Computed values

| Formula | Symmetry | System | Functional | Remark | Result | measured |
|---|---|---|---|---|---|---|
| titanium indium nitride (Ti2In2N) | P-3m1 | - | DFT (r2SCAN) | - | E_form -0.84 eV atom⁻¹ | - |
| strontium nickel vanadium oxide (SrNi2V2O8) | I4_1cd | - | r2SCAN+U, with HSE06's ε∞ | - | highest piezoelectric coupling k² for thickness-longitudinal vibration 3.1 %; piezoelectric voltage coefficient g_33 along the direction of its maximum 43.3 mV m/N; largest ratio of the squared effective piezoelectric coefficient e31,f to the absolute permittivity 0.0 GPa; highest piezoelectric coupling k² for thickness-shear vibration 1.0 % | - |
| strontium cobalt ruthenium oxide (SrCoRuO5) | P2_1/c | - | r2SCAN+U | - | modulus of rigidity (G) 50 GPa; E 129 GPa | - |
| gallium titanium nitride (GaTi3N2) | P6_3/mmc | (10-10) face | DFT (r2SCAN) | - | surface energy 1.69 J/m^2 | - |
| B1 calcium polonide | - | - | AMSET without the carriers' screening of phonons (r2SCAN's bands fitted to HSE06's, with spin-orbit coupling) | - | fraction of electron scattering due to polar phonons in the pure crystal at 900 K 97 %; n-type power factor anisotropy at 900 K (AMSET, best-axis peak over worst-axis value at the same doping) 1.0; maximum n-type power factor along the best axis at 900 K (AMSET) 16.8 μW/(cm K²); electrical conductivity at an electron concentration of 10¹⁹ cm⁻³ and 900 K (AMSET) 24 S/cm; electron drift mobility μ computed using AMSET at a carrier density of 10¹⁹ cm⁻³ and 900 K 15 cm² V⁻¹ s⁻¹ | - |
| intermetallic Fe3Rh | P4/mmm | (111) face | DFT (r2SCAN) | - | work function Φ 4.71 eV | - |
| scandium zirconium telluride (ScZr4Te8) | C2/m | - | DFT (r2SCAN) | - | rms group velocity of electrons at the Fermi energy 3.79 10⁵ m/s | - |
| intermetallic BaAu4Cd4 | P4_2/nmc | - | r2SCAN+rVV10 | - | cell volume per atom 23.5 Å³/atom | - |
| ZnSiSb2 | I-42d | temperature: 300 | DFT-PBEsol | - | κ_L along the c axis at 300 K from the phonon BTE with PBEsol 16.11 W/m·K | - |
| Cu(NH3)Cl | I2_13 | - | HSE06 with spin-orbit coupling | - | HSE06 spin splitting at the conduction band minimum 0.000 meV; E_g (HSE06+SOC) 3.66 eV; VB-edge spin splitting Δ_v from HSE06 0.000 meV; VBM k-linear spin-splitting strength (HSE06+SOC) 0.00 eV Å; linear spin-splitting coefficient at the conduction band minimum (HSE06) 0.00 eV Å; difference between the minimum direct gap and the fundamental gap (HSE06+SOC) 0.90 eV | - |
| CaYSi2 | Pmmn | - | r2SCAN+rVV10 | - | cell volume per atom 22.4 Å³/atom | - |
| Cu2BeSiTe4 | I-4 | temperature: 600, bands: hse06, carriers: holes, doping: 19 | strained cells' stresses (r2SCAN+rVV10) | - | P-wave modulus M as provided to AMSET 107 GPa | - |
| CdZnSi2P4 | I-4 | - | DFT (r2SCAN) | - | E_form -0.33 eV atom⁻¹ | - |
| Ruddlesden-Popper barium orthoplumbate | - | - | r2SCAN0 | - | calculated smallest direct band-gap energy E_g,dir 4.44 eV; ρ 7.47 g/cm³; formation energy with respect to competing phases -27 meV per atom | density 7.34 g/cm³ (tetragonal) |
| chalcopyrite magnesium germanium arsenide | - | - | DD-RSH-CAM with spin-orbit coupling | - | calculated band gap 1.63 eV | - |
| double perovskite Ba2CaTeO6 | - | - | r2SCANh | - | cell volume per atom 14.8 Å³/atom | - |
| yttrium tantalum oxide (Y10Ta4O25) | Pm | - | r2SCAN+rVV10 | - | cell volume per atom 12.9 Å³/atom | - |
| LaGaSe2 | Pm | (110) surface | DFT (r2SCAN) | may be polar | surface energy 0.62 J/m^2 | - |
| Hf2ZrCo9 | R-3m | - | DFT (r2SCAN) | - | cell volume per atom 13.2 Å³/atom | - |
| gadolinium yttrium oxide (Gd3YO6) | R-3 | - | hybrid DFT (HSE06) | - | calculated smallest direct band-gap energy E_g,dir 5.52 eV; calculated E_g^SOC 5.51 eV | - |
| C5A3 (pentacalcium trialuminate) | - | - | DFT (r2SCAN) | - | ρ 3.06 g/cm³; formation energy with respect to competing phases 0 meV per atom; cohesive energy per atom 6.18 eV atom⁻¹ | density 3067 kg/m³ (X-ray density) |
| titanium rhodium silicide (TiRhSi) | Pnma | (110) face | DFT (r2SCAN) | - | work function Φ 4.15 eV | - |
| lithium magnesium chloride (Li2MgCl4) | Imma | - | hybrid DFT (HSE06) | - | calculated smallest direct band-gap energy E_g,dir 6.87 eV; ρ 2.10 g/cm³; formation energy with respect to competing phases 5 meV per atom | - |
| scandium bismuth selenide (Sc3Bi2Se) | Fddd | - | G0W0@r2SCAN | - | excited-electron lifetime at 2 eV from one-shot GW 2.4 fs; electron IMFP at 2 eV (G0W0) 0.5 nm; electron IMFP at 5 eV (G0W0) 0.6 nm; quasihole lifetime at 2 eV from one-shot GW 11.0 fs; hot-hole inelastic mean free path λ_h at 2 eV from one-shot GW 2.75 nm | - |
| Na2HgSiTe4 | I-42m | - | DFT (r2SCAN) | - | ρ 5.40 g/cm³; formation energy with respect to competing phases 37 meV per atom; cohesive energy per atom 2.57 eV atom⁻¹ | - |
| barium bismuth iridium oxide (Ba2BiIrO6) | R-3 | - | DFT (r2SCAN) | - | absorption length at 30.4 nm (TDDFT) 18.4 nm; absorption length at 58.4 nm (TDDFT) 5.1 nm; R(30.4 nm) from TDDFT 1.12 %; R(58.4 nm) from TDDFT 15.9 % | - |
| intermetallic LiBa2Cu | P6_3/mmc | - | DFT (r2SCAN) | - | r2SCAN electron-phonon resistivity at 300 K in the lowest-resistivity direction, including any SOC correction 63.08 micro-ohm cm | - |
| lead titanium oxide (PbTi2O6) | P-31m | - | hybrid DFT (HSE06) | - | magnetic moment 0.00 μB/atom | - |
| TiVO4 | Cmmm | - | r2SCAN+U | - | E_form -2.86 eV atom⁻¹ | - |
| HfSeI | Pmmn | - | DFT (r2SCAN) | - | energy width ΔE of the transparent range above the lowest plasmon resonance 0.08 eV; photon-energy span of the hyperbolic band 1.58 eV; C*_ab 10; L* 56; redness (a*) -4; yellowness (b*) -9 | - |
| yttrium cobalt boride (YCo4B) | P6/mmm | (10-12) face | DFT (r2SCAN) | - | surface energy 2.28 J/m^2 | - |
| hcp Co | P63/mmc | - | Meep, on r2SCAN | - | wire-grid polarisation extinction ratio for 193 nm light 9.6 dB; wire-grid transmittance T at λ = 193 nm 22 % | - |